Simulation summary

HISS predicts that a two-dimensional crystal of ZrMoS2Te2 (No. 8) (1L nanosheet) (remark: doubtful) has an electron affinity of 6.10 eV.
HSE06 predicts that a (100)-oriented high-pressure uranium(VI) oxide surface (film 10.4 angstroms in thickness) has an electron affinity of 4.26 eV.
HSE06 gives a (010)-oriented LuHOSe surface (No. 11) (film 3.9 angstroms in thickness) an electron affinity of 1.85 eV.
HLE17 predicts that a (100)-oriented SrNbNO2 surface (No. 108) (film 11.1 angstroms in thickness) has an electron affinity of 4.17 eV.
HSE06 gives an As_S center (site 2 of 2) in a sheet of ordered MoSSe0.5Te0.5 (12.5% As-doped) (remark: doubtful) an electron affinity of 4.84 eV.
HISS predicts that a (11-20)-oriented CoOsF6 surface (No. 148) (film 7.8 angstroms in thickness) has an electron affinity of 5.75 eV.
PBEsol+D3(BJ) predicts that a (100)-oriented bismuth phosphate surface (No. 63) (film 7.0 angstroms in thickness) has an electron affinity of 2.21 eV.
optPBE-vdW predicts that a (010)-oriented MgZn2Te3 surface (No. 9) (film 6.6 angstroms in thickness) has an electron affinity of 3.53 eV.
HSE06 predicts that a (110)-oriented indium phosphide surface (film 6.2 angstroms in thickness) has an electron affinity of 4.36 eV. Experimentally, the (110) surface of InP (F-43m) has an electron affinity of 4.38 eV (single crystal, (110) face, photoelectric threshold minus gap).
GAM predicts that the (100) surface of Sr5Se4Te (I4/m) (5.0 Å film) has an electron affinity of 2.30 eV.
HSE06 gives a sheet of ZrSnPtS6 (Cm) (1 layer) an electron affinity of 4.88 eV.
PBEsol gives a (010)-oriented ordered Cd0.75Zn0.25S0.75Te0.25 surface (No. 8) (film 6.2 angstroms in thickness) an electron affinity of 3.88 eV.
HSE06 predicts that a (11-20)-cut slab of MgSn2As2 (slab thickness of about 8 Å, indexed in the ordered cell, Sn atoms nearest the surface replaced with Pb) has an electron affinity of 4.27 eV.
mBEEF gives the (010) surface of FrZnI3 (Cmc21) (7.4 Å film) an electron affinity of 2.46 eV.
HSE06 predicts that a two-dimensional crystal of YBiO2I2 (remark: doubtful) has an electron affinity of 4.17 eV.
HSE06 gives a (100)-oriented AcZnPO surface (No. 129) (film 6.1 angstroms in thickness) an electron affinity of 2.67 eV.